1. rhombohedral YTi6Sn4 (space group #166): PET-OMat-S (machine-learned potential) min. optical phonon freq. at Γ (imag. as negative) 67.24 cm⁻¹
2. tetragonal Hf3RuPd2 (space group #123): PET-OMat-S (machine-learned potential) min. optical phonon freq. at Γ (imag. as negative) 51.54 cm⁻¹
3. monoclinic LaHS2 (space group #11): GAM min. optical phonon freq. at Γ (imag. as negative) 71.21 cm⁻¹
4. Hf3Co2Au3 (space group P-62m): PET-OMat-S (machine-learned potential) min. optical phonon freq. at Γ (imag. as negative) 71.51 cm⁻¹
5. tetragonal YRu4P2 (space group #136): PET-MAD-S 1.6 (machine-learned potential) min. optical phonon freq. at Γ (imag. as negative) 20.58 cm⁻¹
6. orthorhombic WIrCo2 (space group #63): MACE-MPA-0 (machine-learned potential) min. optical phonon freq. at Γ (imag. as negative) 96.71 cm⁻¹
7. hexagonal Nb2CuZn3 (space group #194): DFT-PBEsol min. optical phonon freq. at Γ (imag. as negative) 94.46 cm⁻¹
8. rhombohedral FeCoPtNi (space group #160): DFT-PBEsol min. optical phonon freq. at Γ (imag. as negative) 27.93 cm⁻¹
9. trigonal V2Mo3Cr4 (space group #164): DFT-PBEsol min. optical phonon freq. at Γ (imag. as negative) 154.1 cm⁻¹
10. tetragonal ordered Mg0.5Hg0.5Te (space group #122): PET-OMAD-S (machine-learned potential) min. optical phonon freq. at Γ (imag. as negative) 12.73 cm⁻¹
11. tetragonal Co4Pt3 (space group #139): MACE-MPA-0 (machine-learned potential) min. optical phonon freq. at Γ (imag. as negative) 61.62 cm⁻¹
12. orthorhombic Pd4Au (space group #71): SevenNet-0 (machine-learned potential) min. optical phonon freq. at Γ (imag. as negative) 55.18 cm⁻¹
13. rhombohedral MgAg3Ga3 (space group #166): PET-OMAD-S (machine-learned potential) min. optical phonon freq. at Γ (imag. as negative) 23.26 cm⁻¹
14. rhombohedral IrPd2Sn4 (space group #166): DFT-PBEsol min. optical phonon freq. at Γ (imag. as negative) 57.24 cm⁻¹
15. Ra2GeO4 (space group I4/mmm): PET-MAD-S 1.6 (machine-learned potential) min. optical phonon freq. at Γ (imag. as negative) 79.35 cm⁻¹
16. hexagonal Ca2Mg3Ir (space group #194): DFT-PBEsol min. optical phonon freq. at Γ (imag. as negative) 40.34 cm⁻¹